formula  symmetry  case  functional  remark  result
α-quartz silica  -  B_{Si}, dopant-favourable growth limit, (Δμ_B, Δμ_Si) = (-4.7, -6.86) eV with respect to the elements  r2SCAN with HSE06 band edges + a polaron self-interaction correction  not checked against measurements  formation energy in the 0 charge state with the Fermi level at the valence band maximum 1.69 eV
B-niobium pentoxide  -  As_{Nb}, dopant-favourable growth limit, (Δμ_As, Δμ_Nb) = (-2.35, -7.36) eV with respect to the elements  r2SCAN with HSE06 band edges  not checked against measurements  formation energy in the +4 charge state with the Fermi level at the valence band maximum -2.42 eV; formation energy in the +3 charge state with the Fermi level at the valence band maximum -1.26 eV; formation energy in the +2 charge state with the Fermi level at the valence band maximum 0.03 eV; formation energy in the +1 charge state with the Fermi level at the valence band maximum 0.60 eV; formation energy in the 0 charge state with the Fermi level at the valence band maximum 1.60 eV; formation energy in the -1 charge state with the Fermi level at the valence band maximum 5.27 eV
YAG (YAG)  Ia-3d, cubic  Na_{Al}, substitutional 16a site bonded to 6 O, mean bond length at the site 1.92 Å, chemical-potential limit that minimises the formation energy, μ_Na − μ_Na(elemental) = -2.21 eV, μ_Al − μ_Al(elemental) = -6.85 eV  r2SCAN with HSE06 band edges + a polaron self-interaction correction  a lower state may be missing; not checked against measurements  formation energy in the -1 charge state with the Fermi level at the valence band maximum 5.79 eV
4H-silicon carbide  P63mc, hexagonal  In_{C}, site 2b, first shell 4 × Si at 1.88 Å on average, in the dopant's best-case growth limit, with In at 0 eV and C at -0.59 eV versus their elemental reference phases  r2SCAN with HSE06 band edges  not converged with the cell's size; an unsure finite-size correction; not checked against measurements  formation energy in the +4 charge state with the Fermi level at the valence band maximum 5.52 eV; formation energy in the +3 charge state with the Fermi level at the valence band maximum 5.81 eV
2H-molybdenum diselenide  -  Nb_{Mo}, dopant-favourable growth limit, (Δμ_Nb, Δμ_Mo) = (-1.6, -0.85) eV with respect to the elements  r2SCAN+rVV10 with HSE06 band edges + a hydrogenic model with r2SCAN's band mass  not checked against measurements  formation energy in the 0 charge state with the Fermi level at the valence band maximum 0.28 eV
sinoite (disilicon dinitride oxide)  -  Nb_{Si}, dopant-favourable growth limit, (Δμ_Nb, Δμ_Si) = (-1.63, -1.69) eV with respect to the elements  r2SCAN with HSE06 band edges  the defect may not keep this charge in a larger cell; an unsure finite-size correction; not checked against measurements  formation energy in the -4 charge state with the Fermi level at the valence band maximum 27.14 eV
rutile tin dioxide  P42/mnm, tetragonal  H_{i}, dopant-favourable growth limit, μ_H − μ_H(elemental) = -0.71 eV  r2SCAN with HSE06 band edges  not checked against measurements  formation energy in the +1 charge state with the Fermi level at the valence band maximum -1.92 eV; formation energy for EF in the middle of the band gap -0.50 eV
wurtzite cadmium sulfide  P63mc, hexagonal  La_{Cd}, dopant-favourable growth limit, (Δμ_La, Δμ_Cd) = (-3.97, 0) eV with respect to the elements  r2SCAN+rVV10 with HSE06 band edges  not checked against measurements  formation energy in the +1 charge state with the Fermi level at the valence band maximum -0.51 eV; formation energy for EF in the middle of the band gap 0.60 eV
tetragonal germanium dioxide  -  Mg_{i}, dopant-favourable growth limit, μ_Mg − μ_Mg(elemental) = -3.58 eV  r2SCAN with HSE06 band edges + a hydrogenic model with r2SCAN's band mass  a lower state may be missing; not checked against measurements  formation energy in the +1 charge state with the Fermi level at the valence band maximum 1.93 eV; formation energy in the 0 charge state with the Fermi level at the valence band maximum 5.66 eV
tetragonal hafnium silicate  I41/amd, tetragonal  Y_{Si}, dopant-favourable growth limit, (Δμ_Y, Δμ_Si) = (-8.34, -7.1) eV with respect to the elements  r2SCAN with HSE06 band edges  not converged with the cell's size; not checked against measurements  formation energy in the +3 charge state with the Fermi level at the valence band maximum 2.90 eV; formation energy in the +2 charge state with the Fermi level at the valence band maximum 3.23 eV; formation energy in the -1 charge state with the Fermi level at the valence band maximum 7.75 eV; formation energy for EF in the middle of the band gap 4.13 eV
rhombohedral barium titanate  -  Ge_{Ti}, dopant-favourable growth limit, (Δμ_Ge, Δμ_Ti) = (0, -4.55) eV with respect to the elements  r2SCAN with HSE06 band edges + a polaron self-interaction correction  not checked against measurements  formation energy in the +1 charge state with the Fermi level at the valence band maximum 0.21 eV
HfZrO4  P21  B on Zr's site, an ordered alloy, with chemical potentials relative to the elements of 0 eV for B and 0 eV for Zr  r2SCAN with HSE06 band edges  not checked against measurements  formation energy in the +3 charge state with the Fermi level at the valence band maximum 4.62 eV; formation energy in the +2 charge state with the Fermi level at the valence band maximum 5.54 eV; formation energy in the +1 charge state with the Fermi level at the valence band maximum 6.70 eV; formation energy in the -1 charge state with the Fermi level at the valence band maximum 8.43 eV; formation energy for EF in the middle of the band gap 5.58 eV
zinc-blende indium arsenide  -  Nb_{In}, dopant-favourable growth limit, (Δμ_Nb, Δμ_In) = (-1.37, -0.45) eV with respect to the elements  r2SCAN+rVV10 with HSE06 band edges  not checked against measurements  formation energy in the +2 charge state with the Fermi level at the valence band maximum 1.73 eV; formation energy in the +1 charge state with the Fermi level at the valence band maximum 1.88 eV; formation energy in the 0 charge state with the Fermi level at the valence band maximum 2.29 eV; formation energy for EF in the middle of the band gap 2.10 eV
3R-molybdenum disulfide  R3m, rhombohedral  Ru_{Mo}, atoms exchanged with reservoirs of the pure elements  HSE  a lower state may be missing; a hybrid suits this metal reservoir poorly; not checked against measurements  formation energy in the -1 charge state with the Fermi level at the valence band maximum 3.85 eV
zinc-blende ZnSe  -  P_{Zn}, dopant-favourable growth limit, (Δμ_P, Δμ_Zn) = (0, -1.5) eV with respect to the elements  r2SCAN with HSE06 band edges  not checked against measurements  formation energy in the +2 charge state with the Fermi level at the valence band maximum 0.57 eV; formation energy in the +1 charge state with the Fermi level at the valence band maximum 0.93 eV; formation energy in the 0 charge state with the Fermi level at the valence band maximum 2.41 eV; formation energy in the -1 charge state with the Fermi level at the valence band maximum 4.43 eV; formation energy in the -2 charge state with the Fermi level at the valence band maximum 7.07 eV; formation energy in the -3 charge state with the Fermi level at the valence band maximum 9.93 eV
cubic boron arsenide  F-43m, cubic  Sb_{As}, dopant-favourable growth limit, (Δμ_Sb, Δμ_As) = (0, 0) eV with respect to the elements  r2SCAN with HSE06 band edges  not checked against measurements  formation energy in the 0 charge state with the Fermi level at the valence band maximum 1.31 eV; formation energy for EF in the middle of the band gap 1.31 eV
wurtzite gallium nitride  -  Zn_{Ga}, dopant-favourable growth limit, (Δμ_Zn, Δμ_Ga) = (0, -0.27) eV with respect to the elements  r2SCAN with HSE06 band edges  not checked against measurements  formation energy in the -1 charge state with the Fermi level at the valence band maximum 3.14 eV; formation energy for EF in the middle of the band gap 1.53 eV
zinc-blende GeSi  F-43m  Ni on Ge's site, in the growth that favours it most, with chemical potentials relative to the elements of -1.05 eV for Ni and 0 eV for Ge  r2SCAN with HSE06 band edges  not checked against measurements  formation energy in the 0 charge state with the Fermi level at the valence band maximum 2.55 eV; formation energy in the -1 charge state with the Fermi level at the valence band maximum 3.05 eV; formation energy in the -2 charge state with the Fermi level at the valence band maximum 3.94 eV; formation energy in the -3 charge state with the Fermi level at the valence band maximum 5.46 eV; formation energy for EF in the middle of the band gap 2.50 eV
beta-Ga2O3  C2/m  interstitial Mg, in the growth that favours it most, with chemical potentials relative to the elements of -2.95 eV for Mg  r2SCAN with HSE06 band edges + a hydrogenic model with r2SCAN's band mass  a lower state may be missing; not checked against measurements  formation energy in the +1 charge state with the Fermi level at the valence band maximum 0.90 eV; formation energy in the 0 charge state with the Fermi level at the valence band maximum 5.07 eV
monoclinic ordered In0.125Al0.875N  Cm, monoclinic  P_{i}, ordered alloy phase, element-referenced phosphorus chemical potential: -1.29 eV  r2SCAN with HSE06 band edges  a lower state may be missing; not checked against measurements  formation energy in the +2 charge state with the Fermi level at the valence band maximum 3.81 eV; formation energy in the +1 charge state with the Fermi level at the valence band maximum 5.05 eV; formation energy in the 0 charge state with the Fermi level at the valence band maximum 7.32 eV; formation energy in the -1 charge state with the Fermi level at the valence band maximum 10.62 eV; formation energy in the -3 charge state with the Fermi level at the valence band maximum 20.66 eV; formation energy for EF in the middle of the band gap 7.31 eV
2H-tungsten diselenide  -  Pb_{W}, dopant-favourable growth limit, (Δμ_Pb, Δμ_W) = (-1.33, -1.83) eV with respect to the elements  r2SCAN+rVV10 with HSE06 band edges  the defect may not keep this charge in a larger cell; not checked against measurements  formation energy in the +2 charge state with the Fermi level at the valence band maximum 5.07 eV
diamond-cubic germanium  Fd-3m, cubic  B_{i}, atoms exchanged with reservoirs of the pure elements  HSE  an unsure finite-size correction; a lower state may be missing; not checked against measurements  formation energy in the -1 charge state with the Fermi level at the valence band maximum 4.79 eV
t-zirconia  -  Cr_{i}, atoms exchanged with reservoirs of the pure elements  HSE  a lower state may be missing; an unsure finite-size correction; a hybrid suits this metal reservoir poorly; not checked against measurements  formation energy in the +5 charge state with the Fermi level at the valence band maximum -11.50 eV
monoclinic ordered Sc0.125Al0.875N  Cm, monoclinic  Ru_{Sc}, ordered alloy, chemical potentials referenced to the elemental phases  HSE  a hybrid suits this metal reservoir poorly; not checked against measurements  formation energy in the -1 charge state with the Fermi level at the valence band maximum 9.96 eV; formation energy in the -2 charge state with the Fermi level at the valence band maximum 14.28 eV
ferroelectric orthorhombic hafnium oxide  -  P_{i}, dopant-favourable growth limit, μ_P − μ_P(elemental) = 0 eV  r2SCAN with HSE06 band edges  a lower state may be missing; not checked against measurements  formation energy in the -3 charge state with the Fermi level at the valence band maximum 18.64 eV; formation energy for EF in the middle of the band gap 4.97 eV
hexagonal lanthanum oxide  P-3m1, trigonal  H_{i}, dopant-favourable growth limit, μ_H − μ_H(elemental) = -0.71 eV  r2SCAN with HSE06 band edges  a lower state may be missing; not checked against measurements  formation energy in the +1 charge state with the Fermi level at the valence band maximum -1.76 eV; formation energy in the -1 charge state with the Fermi level at the valence band maximum 4.66 eV; formation energy for EF in the middle of the band gap 0.88 eV
rhombohedral antimony telluride  R-3m, rhombohedral  I_{Te}, 6c Wyckoff site, 3-fold coordinated by antimony at 3.00 Å on average, optimal growth conditions for incorporation, iodine and tellurium chemical potentials of -1.06 and -0.22 eV relative to the pure elements  r2SCAN+rVV10 with HSE06 band edges + a hydrogenic model with r2SCAN's band mass  an unsure finite-size correction; not checked against measurements  formation energy in the 0 charge state with the Fermi level at the valence band maximum 1.13 eV
beta-Si3N4  P63/m  Sc on Si's site, in the growth that favours it most, with chemical potentials relative to the elements of -3.33 eV for Sc and -1.6 eV for Si  r2SCAN with HSE06 band edges  not converged with the cell's size; not checked against measurements  formation energy in the -1 charge state with the Fermi level at the valence band maximum 4.67 eV; formation energy in the -2 charge state with the Fermi level at the valence band maximum 10.43 eV; formation energy for EF in the middle of the band gap 1.78 eV
zinc-blende gallium arsenide  F-43m, cubic  Be_{Ga}, dopant-favourable growth limit, (Δμ_Be, Δμ_Ga) = (-0.1, -0.6) eV with respect to the elements  r2SCAN with HSE06 band edges  not checked against measurements  formation energy in the -1 charge state with the Fermi level at the valence band maximum 0.49 eV; formation energy for EF in the middle of the band gap -0.19 eV
CuAu-ordered GaAlAs2  P-4m2  Sn on As's site, an ordered alloy, in the growth that favours it most, with chemical potentials relative to the elements of 0 eV for Sn and -0.9 eV for As  r2SCAN with HSE06 band edges  the defect may not keep this charge in a larger cell; not checked against measurements  formation energy in the +1 charge state with the Fermi level at the valence band maximum 1.85 eV
zinc-blende aluminum arsenide  F-43m, cubic  Mg_{i}, dopant-favourable growth limit, μ_Mg − μ_Mg(elemental) = -0.49 eV  r2SCAN with HSE06 band edges  a lower state may be missing; the guest may have taken a host atom's site; not checked against measurements  formation energy in the 0 charge state with the Fermi level at the valence band maximum 3.05 eV
ZnInGaO4  R3m  interstitial Li, in the growth that favours it most, with chemical potentials relative to the elements of -1.93 eV for Li  r2SCAN with HSE06 band edges  a lower state may be missing; not checked against measurements  formation energy in the +1 charge state with the Fermi level at the valence band maximum -1.73 eV; formation energy for EF in the middle of the band gap -0.21 eV